Simulation summary

Crystal  Symmetry  System  Theory  Remark  Result
Bi2 S1 Se2  -  ultrathin sheet, two layers, turned 180°, Se over Bi  PBE+D4  -  CBM depth below vacuum 5.05 eV
Cd2 Mn1 Ni1 S4  P3m1  1 + 1 superlattice  SevenNet-0 (machine-learned potential)  -  atomic volume 22.1 Å3/atom
Ca1 Co2 O4 Sr1  P4/mmm  1 + 1 superlattice  PET-OMat-S (machine-learned potential)  -  c44 34.46 GPa
Ge2TeS3  C2  -  PET-MAD-S 1.6+D3(BJ) (machine-learned potential)  -  Debye characteristic temperature from elastic data 215.3 K
Ge2 Mo1 Si2 W1  C2/m  2 + 2 superlattice  GGA-PBE  -  N(E) within ~0.4 eV of EF 0.179 states/eV per atom
Co1 Fe1 P1 S1 Sb2  Pm  2 + 2 superlattice  GGA-PBEsol  -  atomic volume 16.2 Å3/atom
Mo1 Se2  -  ultrathin sheet, two layers, turned 180°, Se over Mo  r2SCAN+rVV10  -  VBM depth below vacuum 5.28 eV
Pt1 S1 Se1  -  ultrathin sheet, two layers, parallel, S over S  r²SCAN  doubtful  VBM depth below vacuum 4.83 eV